Calculated properties

harmonic transition-state theory on rev-vdW-DF2 predicts that the reaction Ru(EtCp)2* → Ru(cyclo[C(CHCH3)CHCHCHCH])(EtCp)* + H* on Ru(0001) precovered with 10.1 H per nm² (lateral cell area: 1.59 nm²) (remark: this method missed its lab check on clean surfaces' barriers; the search may have missed a lower arrangement of the layer; any barrier to entering the layer is left out; may be too fast, as any rise to the separated fragments isn't counted) has a common logarithm of the reaction probability per surface collision from the gas phase at 300 °C, layer blocking not included of 0.0.